Calculated properties

| Compound | Case | Functional | Remark | Result |
|---|---|---|---|---|
| InMe3 adsorbed on fluorinated MgO(111), with 13.1 bridging F per nm² | coverage 1.09 per nm², intact | RPBE-D3//r2SCAN+rVV10 | not checked against measurements | adsorbate binding energy Eb (more negative = stronger binding) -0.55 eV |
| ClF3/fluorinated rutile-SnO2(110) (F_t 4.7 nm⁻², F_br 4.7 nm⁻²) | coverage 0.78 per nm², intact | r2SCAN+rVV10 | not checked against measurements; depends on the slab's thickness | adsorbate binding energy Eb (more negative = stronger binding) -0.53 eV |
| SiH4 adsorbed on Ru/Si-terminated CsCl-type RuSi(110) precovered with 12.3 F per nm² | 0.97 nm² cell | RPBE//rev-vdW-DF2 | the same calculation in rev-vdW-DF2 missed its lab check on clean surfaces; the surface itself rearranges; the layer rearranges into a lower form than its reference; an adsorbed state may be short-lived; only a state on top of the layer, and a chemisorbed one may have been missed; it may split as it lands; the layer has a lower arrangement that the search missed; may include a further rebuilding of the surface | adsorption energy ΔE_ads (exothermic negative) 0.16 eV |
| Ta(NtBu)(NEt2)3 adsorbed on bare wurtzite ZnO(10-10) | coverage 0.54 per nm², intact | HSE06-D3//r2SCAN+rVV10 | not checked against measurements | adsorbate binding energy Eb (more negative = stronger binding) -3.17 eV |
| O2 adsorbed on Ir(211) with an O precoverage of 9.1 nm⁻² | 1.09 nm² cell | optB88-vdW//rev-vdW-DF2 | the same calculation in rev-vdW-DF2 missed its lab check on clean surfaces; the layer rearranges into a higher form than its reference, and a lower one may exist; the layer has a lower arrangement that the search missed; the search may have missed a lower arrangement of the layer | adsorption energy ΔE_ads (exothermic negative) -1.08 eV |
| SiHCl3/fluorinated rutile-TiO2(110) (F_t 5.2 nm⁻², F_br 5.2 nm⁻²) | coverage 0.87 per nm², intact | HSE06-D3//r2SCAN+rVV10 | not checked against measurements; depends on the slab's thickness; the surface is metastable, as it has a lower form; at best metastable, as a reacted form is lower in r2SCAN+rVV10 | adsorbate binding energy Eb (more negative = stronger binding) -0.51 eV |
| HBr adsorbed on bare monoclinic WO3(001) | coverage 0.92 per nm², intact | ωB97M-V//r2SCAN+rVV10 | not checked against measurements; at best metastable, as a reacted form is lower in r2SCAN+rVV10 | adsorbate binding energy Eb (more negative = stronger binding) -0.49 eV |
| NH2 on AlN(10-10) with OH on all top Al sites and H on all top N sites, one per site | coverage 1.08 per nm², intact | rev-vdW-DF2//r2SCAN+rVV10 | not checked against measurements; the surface is metastable, as it has a lower form | adsorbate binding energy Eb (more negative = stronger binding) -0.36 eV |
| HCHO/Ru(0001) precovered with p-cymene at a density of 0.6 nm⁻² | 1.59 nm² cell, cymene: p-cymene | rev-vdW-DF2 | this method missed its lab check on clean surfaces | adsorption energy ΔE_ads (exothermic negative) -1.46 eV |
| MeOH adsorbed on GaAs(100)-(2×2), ending in As-S pairs | coverage 0.78 per nm², intact | r2SCAN+rVV10 | not checked against measurements | adsorbate binding energy Eb (more negative = stronger binding) -0.55 eV |
| Al(dmap)I2 adsorbed on Al-terminated NiAl(100) | dmap: 1-dimethylamino-2-propoxide | r2SCAN+rVV10//rev-vdW-DF2 | the same calculation in rev-vdW-DF2 missed its lab check; some starts fell apart, so it may be short-lived | adsorption energy ΔE_ads (exothermic negative) -3.08 eV; formation energy relative to Al(s), CH4(g), H2O(g), NH3(g), HI(g) and H2(g) -1.97 eV |
| SiH3CH3 adsorbed on Ni-terminated δ-Ni2Si(100) (axes b < a < c) precovered with 2.9 PF3 per nm² | 1.05 nm² cell | rev-vdW-DF2 | this method missed its lab check on clean surfaces; it may split as it lands | adsorption energy ΔE_ads (exothermic negative) -1.64 eV; adsorption energy penalty vs. the clean surface (positive = weaker binding) 0.16 eV |
| N2O on CO-precovered Mo(110) (10.7 CO/nm²) | 1.12 nm² cell | optB88-vdW//rev-vdW-DF2 | the same calculation in rev-vdW-DF2 missed its lab check on clean surfaces; an adsorbed state may be short-lived | adsorption energy ΔE_ads (exothermic negative) -1.18 eV |
| CoCp(CO)2 adsorbed on Co/Si-terminated CoSi(100) precovered with 2.6 N(CH3)2 per nm² | 1.56 nm² cell | optB88-vdW//rev-vdW-DF2 | the same calculation in rev-vdW-DF2 missed its lab check on clean surfaces; an adsorbed state may be short-lived | adsorption energy ΔE_ads (exothermic negative) -1.91 eV; adsorption energy penalty vs. the clean surface (positive = weaker binding) 0.36 eV |
| Si3H8 adsorbed on Si-terminated PtSi(011) (axes b < a < c) precovered with 3.8 CH2CHCH2 per nm² | 1.58 nm² cell | optB88-vdW//rev-vdW-DF2 | the same calculation in rev-vdW-DF2 missed its lab check on clean surfaces | adsorption energy ΔE_ads (exothermic negative) -0.66 eV; adsorption energy penalty vs. the clean surface (positive = weaker binding) -0.06 eV |
| cyclo[CH(SiCl3)CHCHCHCH]/HfSi(210) (Si termination, b < c < a) | - | optB88-vdW//rev-vdW-DF2 | the same calculation in rev-vdW-DF2 missed its lab check | adsorption energy ΔE_ads (exothermic negative) -1.26 eV; formation energy (gas-phase reference states: HCl, SiH4, CH4, H2) 2.06 eV |
| TaCl5 adsorbed on amorphous HfO2 with 6.7 F per nm² | coverage 0.84 per nm², intact | RPBE-D3//r2SCAN+rVV10 | not checked against measurements; one small patch, and a learned potential made the glass; the surface is metastable, as it has a lower form | adsorbate binding energy Eb (more negative = stronger binding) -1.40 eV |
| Al(CH3CH(CH2)CH3)3 adsorbed on Al-terminated RuAl(100) precovered with 1.9 (EtCp) per nm² | 1.61 nm² cell | r2SCAN+rVV10//rev-vdW-DF2 | the same calculation in rev-vdW-DF2 missed its lab check on clean surfaces; the layer rearranges into a lower form than its reference | adsorption energy ΔE_ads (exothermic negative) -1.02 eV |
| CoI2 adsorbed on Co/Si-terminated CoSi2(110) | - | r2SCAN+rVV10//rev-vdW-DF2 | the same calculation in rev-vdW-DF2 missed its lab check | adsorption energy ΔE_ads (exothermic negative) -3.40 eV; ΔEf (vs. Co(s), HI(g), H2(g)) -2.88 eV |
| BF3 over fluorinated β-Ga2O3(010) bearing F at 2.9 nm⁻² in terminal and 8.7 nm⁻² in bridging sites | coverage 0.73 per nm², intact | RPBE-D3//r2SCAN+rVV10 | not checked against measurements; the surface is metastable, as it has a lower form | adsorbate binding energy Eb (more negative = stronger binding) -0.53 eV |
| SiMe3(NMe2) adsorbed on bare diamond(100), with symmetric dimers (2×1) | coverage 0.99 per nm², intact | r2SCAN+rVV10 | this method missed its lab check; a lower magnetic state wasn't used; at best metastable, as a reacted form is lower in r2SCAN+rVV10 | adsorbate binding energy Eb (more negative = stronger binding) -0.63 eV |
| RuO4/In0.5Ga0.5As(110), clean surface | coverage 0.69 per nm², intact | ωB97M-V//r2SCAN+rVV10 | the same calculation in r2SCAN+rVV10 missed its lab check; the alloy is an ordered stand-in; a bond of the surface opens | adsorbate binding energy Eb (more negative = stronger binding) -4.38 eV |
| CO adsorbed on Rh(111) with an O precoverage of 11.9 nm⁻² | 1.01 nm² cell | rev-vdW-DF2 | this method missed its lab check on clean surfaces | adsorption energy ΔE_ads (exothermic negative) -1.47 eV; adsorption energy penalty vs. the clean surface (positive = weaker binding) 0.63 eV |
| adsorbed CF2 on a hydroxylated α-Al2O3(0001) slab with 5.1 terminal OH and 5.1 bridging OH per square nanometre | coverage 0.73 per nm², intact | RPBE-D3//r2SCAN+rVV10 | not checked against measurements; at best metastable, as a reacted form is lower in r2SCAN+rVV10; a bond of the surface opens | adsorbate binding energy Eb (more negative = stronger binding) -0.73 eV |